First-principles data

formula & space group & system & functional & result \\
\hline
Mo$_{2}$Si$_{5}$C$_{7}$ & No. 160 & - & GGA-PBEsol & average DOS within approximately ±0.4 eV of the Fermi level 0.267 states/eV per atom \\
Y2IrAl3 & P63/mmc & - & GGA-PBEsol & average DOS within approximately ±0.4 eV of the Fermi level 0.596 states/eV per atom \\
TaZr$_{7}$C$_{4}$N$_{4}$ & No. 6 & - & r²SCAN & average DOS within approximately ±0.4 eV of the Fermi level 0.293 states/eV per atom \\
Ti$_{3}$Hf$_{4}$CN$_{6}$ & No. 160 & Sn replacing Ti (site 1 of 3), doped with 16.7% tin & r²SCAN & average DOS within approximately ±0.4 eV of the Fermi level 0.291 states/eV per atom \\
SnAlTi$_{2}$ & No. 123 & neutral vacancy on the Al sublattice, 32-atom simulation cell & r²SCAN & average DOS within approximately ±0.4 eV of the Fermi level 0.738 states/eV per atom \\
Ba2Al3 & P-1 & Zn substituting for Al (site 1 of 2), 1 in 18 & r2SCAN+SOC & average DOS within approximately ±0.4 eV of the Fermi level 0.558 states/eV per atom \\
TiCoNi2Al4 & P4/mmm & Hf substituting for Ti, 1 in 4 & MS0 & average DOS within approximately ±0.4 eV of the Fermi level 0.515 states/eV per atom \\
Zr5Sn3C & P63/mcm & - & r2SCAN+SOC & average DOS within approximately ±0.4 eV of the Fermi level 0.521 states/eV per atom \\
BiAuCa & No. 36 & Pb replacing Au, on 1 of 8 sublattice sites & optPBE-vdW & average DOS within approximately ±0.4 eV of the Fermi level 0.330 states/eV per atom \\
CdCuSi2P4 & I-4 & - & MS1 & average DOS within approximately ±0.4 eV of the Fermi level 0.453 states/eV per atom \\
Zr2Ir2SiGe & Pmn21 & - & HSE06 & average DOS within approximately ±0.4 eV of the Fermi level 0.429 states/eV per atom; Hill shear modulus 117.0 GPa; aggregate Young's modulus Y (VRH) 296.7 GPa; max. Γ phonon freq. (computed cell) 383.9 cm^-1; Poisson's ratio ν$_{H}$ in the Hill approximation 0.268; polycrystalline longitudinal sound velocity 5.697 km s⁻¹ \\
Fe$_{2}$TiSr$_{3}$O$_{9}$ & No. 164 & Ni replacing Fe, on 1 of 6 sublattice sites & GGA-PBEsol & average DOS within approximately ±0.4 eV of the Fermi level 0.243 states/eV per atom; spin polarization near E$_{F}$ -20.41 %; net spin magnetization integrated over the cell 17.09 Bohr magnetons; highest spin moment of any atom 2.437 Bohr magnetons \\